Compound	Symmetry	System	Method	Result
Mg-Mn-Au compound MgMnAu2	#123	substitutional Ag on the Mg site (Ag(Mg)), substituted fraction x = 1/8	DFT (PBEsol)	ΔE_sub 0.90 eV
HfTaC2 (hafnium tantalum carbide)	#129	-	PET-OMat-S (machine-learned potential)	formation energy from the elements -0.84 eV atom⁻¹